First-principles data

* orthorhombic Hf0.5Zr0.5O2 between TiN(111) electrodes, Ti atom (bonded to 2 O at 1.97 to 2.16 Å, 2 N at 1.99 to 2.05 Å and 1 F at 2.22 Å; bonded to the added F; in the electrode's outer plane that the polarization points towards) at F on O's site (1.1 Å outside the electrode's outer plane that the polarization points towards) in a stack: r²SCAN (remark: one small model of the interface; includes a wider rearrangement of the stack; atoms move off their sites; the stack's own moments are left out) ground-state atoms-in-molecules (AIM) charge on Ti 1.48 e
* TiSi$_2$(001) (Strukturbericht C54, clean surface), surface Ti atom (bonded to 8 Si, and to C of the adsorbate; 0.1 Å below the adsorbate-free surface's top heavy atom) beside intact adsorbed CH2, areal coverage of 0.64 per square nanometer: r²SCAN on r²SCAN+rVV10 geometries (remark: the thin slab distorts; the surface is metastable, as it has a lower form) initial-state Bader charge of Ti (no core hole) 1.21 e, final-state Bader charge of Ti, including the core-hole charge 0.81 e